Calculated properties

gas-phase conversion of IrCl(CO)3 to Ir(NH2NH)(CO)3 via protonolysis by N2H4 with release of HCl; collision-limit rate theory on CCSD(T)//ωB97X-D3(BJ) (remark: the same calculation in ωB97M-V missed its lab check on rates; no saddle was found, and the real rate may be far lower); common logarithm of an upper bound on the second-order rate coefficient in cm³ molecule⁻¹ s⁻¹ at 100 °C in the infinite-pressure limit -20.8; common logarithm of an upper bound on the second-order rate coefficient in cm³ molecule⁻¹ s⁻¹ at 200 °C in the infinite-pressure limit -18.4; common logarithm of an upper bound on the second-order rate coefficient in cm³ molecule⁻¹ s⁻¹ at 300 °C in the infinite-pressure limit -16.9; common logarithm of an upper bound on the second-order rate coefficient in cm³ molecule⁻¹ s⁻¹ at 400 °C in the infinite-pressure limit -15.8
N,N'-dimethylacetamidinate (Me-amd) dissociation Al(Me-amd)(C2H5)* → Al(C2H5)* + Me-amd* on Al/Sc-terminated Al3Sc(111), Me-amd: N,N'-dimethylacetamidinate; rev-vdW-DF2 (remark: this method missed its lab check; DFT didn't follow the whole path); activation energy from the adsorbed reactant 0.34 eV
bare TiN(100) surface, surface Ti atom (bonded to 5 N, and to N of the adsorbate; level with the adsorbate-free surface's top heavy atom; one of 3 alike) beside adsorbed atomic N, surface coverage 0.86 nm⁻²; PBEsol ΔSCF on r2SCAN+rVV10 geometries (remark: its lab check passed, but had no case like this; a bond of the surface opens); Ti 2p3/2 binding energy shift relative to the substrate peak 0.12 eV
Mo3Si in #223; PBEsol + non-self-consistent spin-orbit coupling on rescaled r2SCAN geometries (remark: not checked against measurements); bulk Sharvin conductance per unit area in the [100] direction at 300 K 0.805 ×10¹⁵ S/m²
wurtzite CoO(0001) with 5.7 bridging OH per nm² (a model of cobalt's native oxide), reaction O-H* + MoO2Cl2 → O-MoO2Cl* + HCl at a full inhibitor layer of acetic acid (bound by AcOH + OH* → C2H3O2* + H2O; 5.7 per nm²), less one molecule per cell,, 1.40 nm² cell; optB88-vdW//r2SCAN+rVV10 (remark: not checked against measurements; this method nearly closes the oxide's gap); final-state energy with products adsorbed, relative to reactants at infinite separation -1.48 eV; energy of the separated products relative to the separated reactants -1.01 eV
the reaction Hdmap* → dmap* + H* on Al-terminated θ-CuAl2(001), Hdmap: 1-dimethylamino-2-propanol, dmap: 1-dimethylamino-2-propoxide; optB88-vdW//rev-vdW-DF2 (remark: not checked against measurements); energy change of the surface reaction, each species adsorbed on its own -1.41 eV
CF3COOH on hydroxylated monoclinic ZrO2(-111) with 4.5 bridging OH per nm², coverage 0.75 per nm², reacted: split into C2O2F3 (on Zr) and H (on O), 1 O-H bond opened; rev-vdW-DF2//r2SCAN+rVV10 (remark: not checked against measurements; other products may be lower); adsorption energy with surface reaction, referenced to the gas-phase molecule (exothermic negative) -1.84 eV
amorphous SiO2 with one OH group to six Si (modelled as Si36O75H6), reaction Si-O + HF → Si-F + H-O of one molecule with one Si-O bond, at one 1.64 Å bond picked for a low transition state, with the attacked Si bonded to 4 O, and the leaving O to 2 Si at an angle of 120° to the bond; transition-state theory on r2SCAN+rVV10 (remark: not checked against measurements; the glass is a bond-switching model; may be several orders of magnitude too high; no tunnelling or back reaction); log10 rate coefficient (s⁻¹, molecule already at the bond, 25 °C) -3.9
c-Si (Fd-3m) at a substitutional Tl doping level of 7.7×10²⁰ cm⁻³ (atomic fraction 1.56%), periodically repeated neutral dopants, lattice constants fixed at the undoped r2SCAN values, no SOC; DFT-r2SCAN (remark: the same calculation in HSE06 missed its lab check); hole optical mass from rigid-band filling of the pure host to the same carrier concentration 0.365 m_e; unscreened free-carrier plasma energy from rigid emptying of the undoped host's valence bands to the same hole concentration 1.71 eV
Ir in #225, cobalt replacing iridium at the intrinsic stacking fault on the (111) plane; DFT-r2SCAN; local magnetic moment on Co in the site adjacent to the fault plane 2.08 Bohr magnetons; magnetic moment of Co far from the fault 1.98 Bohr magnetons
GaN:S (P6₃mc) with [S] = 9.2×10²⁰ cm⁻³ (2.08% of N sites), periodically repeated neutral dopants, lattice constants fixed at the undoped r2SCAN values, no SOC; DFT-r2SCAN (remark: not checked against measurements); rms electron–impurity matrix element times supercell volume at momentum transfer 0.61 Å⁻¹, 1.21 eV from the band edge 35 eV Å³
amorphous Ga-Zn oxide (Ga:Zn = 1:1), Ga atom (neighbours O at 1.83, 1.88 and 1.90 Å; H at 1.61 Å; nearest metal Zn at 2.86 Å; 1.61 Å from the defect) at an O vacancy holding one H (charge 0; as H on metal; the missing O was bonded to 2 Ga and 2 Zn; nearest metals Ga at 1.8 Å, Ga at 1.8 Å, Zn at 2.3 Å, Zn at 2.3 Å and Zn at 3.5 Å); LAK on r2SCAN geometries (remark: a learned potential made the glass; this form is never the stable one in HSE06); local s spin magnetization inside the PAW sphere -0.002 electrons; p spin population ρp inside the atom's PAW sphere 0.006 electrons; l = 2 spin population in the atom's PAW augmentation sphere 0.005 electrons
gas-phase dissociative attachment (e + RuH(PF3)4 → PF3⁻ + RuH(PF3)3); r2SCAN-D4//ωB97X-D3(BJ) (remark: not checked against measurements); reaction threshold energy from thermochemistry at 0 K 2.07 eV
HfZrO4 in #7, point defect Ga_Hf, polar orthorhombic phase, Hf and Zr in alternate (001) planes, charge 0, spin 1/2, about C1 symmetry, nucleus: Zr with 7 O at 2.01 to 2.36 Å, 2.36 Å from the atom with the most spin; DD-PBE0 on HSE06 geometries (remark: a lower, rearranged state exists); ⁹¹Zr nuclear quadrupole coupling constant (NQCC) -46.7 MHz; N↑ − N↓ in the atom's Voronoi cell -0.007 electrons
Mo (110), bare, trimethoxy(propyl)silane adsorbed, 1.12 nm² surface unit cell, gas-phase pressure of 10 Pa; transition-state theory on optB88-vdW//r2SCAN+rVV10 (remark: not checked against measurements; the adsorbed molecule has a nearly broken bond); lg θeq for molecular adsorption at 250 °C, with no reactions considered -0.7
amorphous HfO2 surface bearing 6.7 OH groups per nm², dichlorobis(cyclopentadienyl)hafnium adsorbed on a full inhibitor layer of bis(dimethylamino)dimethylsilane (bound by SiMe2(NMe2)2 + H* → SiC4H12N* + C2H7N; 1.7 per nm²), less one molecule per cell,, 1.19 nm² surface unit cell; transition-state theory on ωB97M-V//r2SCAN+rVV10 (remark: not checked against measurements; one patch of a glass that a learned potential made; with estimated vibrations); Arrhenius activation energy for molecular desorption (250 °C) 1.35 eV; 150 °C rate constant for desorption as the intact molecule, as log10(k/s⁻¹) 1.5; 250 °C rate constant for desorption as the intact molecule, as log10(k/s⁻¹) 4.6; 350 °C rate constant for desorption as the intact molecule, as log10(k/s⁻¹) 6.7
an adatom of Sb on free-standing monolayer 2H-WSe2; r2SCAN+rVV10 (remark: not checked against measurements); binding energy of the free neutral atom to the sheet (positive if bound) 0.25 eV
clean wurtzite ZnO(10-10) surface, reaction ZnCl2(THF)* + THF(g) → ZnCl2(THF)2* at a top Zn atom (originally bonded to 3 O), surface unit cell of 1.34 nm²; ωB97M-V//r2SCAN+rVV10 (remark: not checked against measurements; a state may be metastable); ΔE_uptake of the ligand -0.76 eV
beta-Si3N4, point defect La_Si, charge state -1, off-site La (interstitial–vacancy-like), free-carrier scattering neglected, defect concentration 1×10²⁰ cm⁻³; r2SCAN + T-matrix and Boltzmann transport (remark: this method missed its lab check on dopants that give free carriers; the defect's scattering is probably a little low; this method makes the pure crystal's conductivity far too high); phonon thermal conductivity normal to the c-axis at 300 K 45.6 W m⁻¹ K⁻¹; c-axis lattice thermal conductivity κL at 300 K 74.3 W m⁻¹ K⁻¹
amorphous InGaZnO4 (cooled at 270 K/ps), O atom (bonded to 2 Ga and 2 Zn; 3.63 Å from the defect) at an O vacancy (charge 0; the missing O was bonded to 1 In and 2 Zn; nearest metals Zn at 1.7 Å, Zn at 1.7 Å, In at 2.5 Å, Ga at 3.6 Å and Zn at 3.6 Å); DFT-r2SCAN (remark: not checked against measurements; a learned potential made the glass; with the core hole its sign may differ); initial-state O 1s core-level binding energy shift relative to the O average in the defect-free film 0.86 eV; O 1s binding energy shift in the initial-state approximation, relative to the same atom without the defect -0.09 eV
the reaction H2O* + Br* → HBr* + OH* on Si-terminated tetragonal MoSi2(112); rev-vdW-DF2; stretched O-H bond length in the TS geometry (bond breaking) 1.48 Å; H–Br distance in the transition state, forming bond 1.56 Å; imaginary frequency of the transition state (magnitude, rigid slab) 53 cm-1; net Bader charge on the adsorbate in the activated complex -0.77 e; ZPE correction to Ea,fwd -0.12 eV
gas-phase dissociation InMe2(tBu)⁻ → InMe(tBu) + CH3⁻; ωB97M-V//ωB97X-D3(BJ) (remark: not checked against measurements); reaction energy for dissociation at 0 K 3.03 eV
dissociation of adsorbed CH3N into CH3* and N* on Si-terminated NiSi2(111); optB88-vdW//rev-vdW-DF2 (remark: the same calculation in rev-vdW-DF2 missed its lab check); activation energy from the adsorbed reactant 2.03 eV
breaking of the silicon–oxygen bond of SiF3-OSiH3, a cluster mimicking SiO2, by the F⁻ anion with the NH4⁺ cation in water, associative reaction path, 1 M etchant as a preformed complex, 3 added explicit waters; B3LYP-D4/C-PCM (remark: this method missed its lab check); ΔG(lower → upper point) at T = 25 °C using the barrier-determining pair from ωB97M-V 31.3 kJ/mol